Cl-covered Si(001)-2×1, band of the symmetric Si-Cl stretch of Cl bonded to Si (mixed with the Ge-Si stretch of Si bonded to three Cl and Ge; skeletal bend at Si bonded to three Cl and Ge; one mode per cell) at the reacting site after the step SiCl2(g) + Cl* → SiCl3* (at a surface Ge atom next to Ge), 2.4 nm² cell by PBEsol (remark: not checked against measurements; the product may have lower forms) -> out-of-plane IR intensity per cell 19 km/mol
bare (0001) facet of β-phase Si3N4, band of the scissor of CH2 bonded to C and N (mixed with the umbrella of CH3 bonded to N; the lower in wavenumber of 2 such; one mode per cell) at the reacting site after the step Hf(NEtMe)4 → Hf(NEtMe)3* + NEtMe*, supercell cross-section 1.5 nm² by rev-vdW-DF2 (remark: not checked against measurements; the product may have lower forms) -> out-of-plane IR intensity per cell 0.5 km/mol
(10-10) face of AlN whose topmost Al atoms each carry one NH2 and whose topmost N atoms each carry one H, band of the N-C stretch of CH2 bonded to C and N (mixed with the N-C stretch of CH3 bonded to N; skeletal bend at Hf bonded to five N; one mode per cell) at the reacting site after the step N-H* + Hf(NEtMe)4 → N-Hf(NEtMe)3* + HNEtMe, supercell cross-section 0.9 nm² by rev-vdW-DF2 (remark: not checked against measurements; the product may have lower forms) -> out-of-plane IR intensity per cell 13 km/mol
amorphous SiO2 with 4.1 OH/nm², band of the bend of OH bonded to Si (mixed with the Si-O stretch of OH bonded to Si; motion of the slab's own bonds; the 4th highest in wavenumber of 4 such; one mode per cell) at the reacting site after the step O-H* + O-MoCl4* → (O)2MoCl3* + HCl (earlier: MoCl5 binds at O-H and loses Cl as HCl), supercell cross-section 1.5 nm² by r²SCAN+rVV10 (remark: not checked against measurements; one small patch, and a learned potential made the glass; the product may have lower forms) -> out-of-plane IR intensity per cell 1.1 km/mol